compound  space group  system  method  remark  density of states within about 0.4 eV of the Fermi level [states/eV per atom]
TaWN2 (tantalum tungsten nitride)  No. 25  C_N (next to 6 Ta), 1 in 12  DFT (PBE)  -  0.359
Hf2SSe2Te  No. 156  As_Te, 1 in 4  DFT (r2SCAN)  doubtful: the average over energy may be far from the value at the Fermi level itself, and can even change the other way  0.130
HfTaNb2N4  P3m1  neutral Ta-on-Hf antisite, 32-atom cell  DFT (r2SCAN)  -  0.248
Co3NiSi8 (cobalt nickel silicide)  No. 139  -  DFT (PBEsol)  -  0.269
Heusler TiAlRu2  No. 225  neutral Va_Ti, 32-atom cell  SCAN  doubtful  0.712
WReO6 (tungsten rhenium oxide)  No. 51  F_O (site 5 of 5), 1 in 24  DFT (PBEsol)  doubtful  0.153
Co2NiSi6 (cobalt nickel silicide)  No. 164  In_Si (next to 1 Co and 3 Ni), 16.7% In  DFT (LDA)  -  0.318
NbWMo2S8 (niobium tungsten molybdenum sulfide)  No. 1  neutral Va_S (site 3 of 8), 24-atom cell  PBE+D3(BJ)  doubtful: it relaxed to a cell whose proportions differ from the given one's by over 8%  0.298
Au-In-Sn compound Au2In3Sn  No. 160  neutral Au_Sn, 24-atom cell  RPBE  doubtful  0.335
MgPtHgSi (magnesium platinum mercury silicide)  No. 186  Al_Hg, 1 in 8  DFT (PBE)  -  0.359
Pt6SiGe3  No. 12  -  DFT (r2SCAN)  -  0.333
Ta4CN2  No. 139  -  DFT (r2SCAN)  -  0.399